Calculated properties

When the etch step (*Ge)(*Si)(*SiH)Ge(OH) + H2O(g) → (*Ge)(*SiH)Ge(OH)2 + *SiH (H2O breaking the Ge-Si back bond) on hydrogen-passivated Si0.5Ge0.5(100)-2×1 surface with a single H bonded to every dimer atom (Ge site, starting neighbours O 1.81 Å, Si 2.40 Å, Si 2.48 Å, Ge 2.45 Å, the 2.40 Å bond breaks, 1.22 nm² surface cell) is calculated with r2SCAN+rVV10 (remark: one random arrangement of the alloy), the Ge-O distance at the transition state (a bond that the reaction forms) is 1.96 Å, the Si-H distance at the transition state (a bond that the reaction forms) is 1.88 Å, the scissile O–H bond length in the transition structure is 1.15 angstrom, the scissile Ge–Si bond length in the transition structure is 3.36 angstrom and the lower limit on the imaginary-mode frequency νi at the saddle point is 592 1/cm.
When the recoil ejection of Cl from the surface of hydroxylated monoclinic HfO2(001), with 7.6 bridging OH per nm², then modified (OH replaced by Cl: 0.9 per nm²) (Cl knocked outward at 0° to the surface normal, no atom higher, 2 Cl-Hf bonds to the substrate, 1.06 nm² supercell at 0 K) is calculated with r2SCAN+rVV10 on r2SCAN geometries (remark: not checked against measurements), the single-point removal energy of neutral Cl with no geometry optimization is 5.48 eV.
We ran RPBE + harmonic transition-state theory on rescaled rev-vdW-DF2 geometries and vibrations on migration of the O atom from a deeper site toward the Si-terminated (10-12) surface of TaSi2 (adsorbate density 9.8 O nm⁻² (10/cell), subsurface-to-surface path of the weakest-bound atom between its lowest-energy sites, initial depth up to 2.15 Å, remaining adsorbates on the surface) (remark: not checked against measurements; a whole plane shifted sideways, so it may depend on the slab's size) and found that its lg(k/s⁻¹) at 200 °C is -11.6, its lg(k/s⁻¹) at 300 °C is -7.3 and its lg(k/s⁻¹) at 400 °C is -4.3.
We ran HSE06 on Fe on Ga's site with added H near the interface of Si3N4 on the polar faces of GaN (3.2 Å into the GaN from interface 1, the Ga face, (0001), of GaN against Si3N4) (remark: one site in one model; not checked against measurements) and found that its hydrogen binding energy relative to the interstitial 4.9 Å inside GaN, with the Fermi level at the valence band maximum of GaN (positive if bound) is -0.08 eV.
We ran RPBE on one adsorbed aluminum atom at a step with a triangular microfacet (B type) on the (111) surface of platinum (remark: the same calculation in r2SCAN+rVV10 missed its lab check on metal adatoms; the program warned about an electronic state) and found that its adatom adsorption energy at the lower step edge, referenced to the isolated atom (negative if bound) is -5.083 eV.
When one Cd atom on a free-standing octahedral (1T) TiS2 monolayer missing one S atom from its upper face (adsorbed from above) is calculated with r2SCAN+rVV10, the QB(Cd) is 0.26 e, the Hirshfeld magnetic moment of Cd is 0.00 Bohr magnetons, the total magnetization is 1.96 Bohr magnetons and the shortest Cd–Ti distance d_min is 3.02 angstrom.
When Pt_In in In3AlAs4 (P-43m, cubic) (ordered alloy) is calculated with r2SCAN+rVV10 with HSE06 band edges, the no-phonon line energy for hole trapping by the defect in charge state -1 is 0.70 eV.
When an O atom (in a molecule with no bond to the surface; bonded to C and Si; accepting an H bond from O; one of 3 alike) of intact adsorbed SiMe(OMe)3 on hydroxylated α-cristobalite SiO2(101) (single silanols, 4.9 OH/nm²) (adsorbed at an areal density of 0.61/nm²) is calculated with r2SCAN ΔSCF on r2SCAN+rVV10 geometries (remark: not checked against measurements), the core-level O 1s binding-energy shift (relative to O bonded to C and Si in gaseous SiMe(OMe)3) is 0.78 eV, the initial-state part of the O 1s shift (relative to O bonded to C and Si in gaseous SiMe(OMe)3) is 1.58 eV and the final-state (screening) part of the O 1s shift (relative to O bonded to C and Si in gaseous SiMe(OMe)3) is -0.80 eV.